Computed values

compound  symmetry  case  functional  remark  result
Mo2Fe3Co2Ni3  Pc, no. 7  (2,2) superlattice  DFT-r2SCAN  doubtful: it relaxed to a cell whose proportions differ from the given one's by over 8%  near-Fermi-level density of states (DOS, window half-width ≈ 0.4 eV) 0.724 states/eV per atom; spin polarization around the Fermi energy -37.35 %; maximum atom-resolved spin moment 2.874 Bohr magnetons
BaSb2  P2_1/m, no. 11  -  DFT-r2SCAN  -  near-Fermi-level density of states (DOS, window half-width ≈ 0.4 eV) 0.185 states/eV per atom
A15 V3Sn  -  -  DFT-PBEsol  -  near-Fermi-level density of states (DOS, window half-width ≈ 0.4 eV) 1.378 states/eV per atom
LiMgYAg  F-43m, no. 216  (1,1) superlattice  DFT-PBEsol  -  near-Fermi-level density of states (DOS, window half-width ≈ 0.4 eV) 0.829 states/eV per atom
Co2TiSi2  I4/mmm, no. 139  -  revTPSS  -  near-Fermi-level density of states (DOS, window half-width ≈ 0.4 eV) 0.594 states/eV per atom
TiMoMgC  P6_3mc, no. 186  -  AM05  -  near-Fermi-level density of states (DOS, window half-width ≈ 0.4 eV) 0.654 states/eV per atom
FeNiCo6Al4  Pmmm, no. 47  (1,1) superlattice  DFT-PBEsol  -  near-Fermi-level density of states (DOS, window half-width ≈ 0.4 eV) 0.689 states/eV per atom; spin polarization around the Fermi energy -31.28 %; maximum atom-resolved spin moment 2.700 Bohr magnetons
PdPt2NiSiGe  P3m1, no. 156  (1,1) superlattice  vdW-DF-C09  -  near-Fermi-level density of states (DOS, window half-width ≈ 0.4 eV) 0.333 states/eV per atom
Ti2TaMoGeSi  P4mm, no. 99  (1,1) superlattice  DFT-PBEsol  -  near-Fermi-level density of states (DOS, window half-width ≈ 0.4 eV) 0.666 states/eV per atom
Nb2AgRuIr2Cu2  Pmmm  1 + 1 superlattice  DFT-PBEsol  -  near-Fermi-level density of states (DOS, window half-width ≈ 0.4 eV) 0.625 states/eV per atom
Au2MnRhS4  P2, no. 3  (1,1) superlattice  AM05  -  near-Fermi-level density of states (DOS, window half-width ≈ 0.4 eV) 0.422 states/eV per atom; spin polarization around the Fermi energy -63.32 %; maximum atom-resolved spin moment 2.022 Bohr magnetons
Nb5RuSiGe  Pmm2  1 + 1 superlattice  DFT-HSE06  -  near-Fermi-level density of states (DOS, window half-width ≈ 0.4 eV) 0.368 states/eV per atom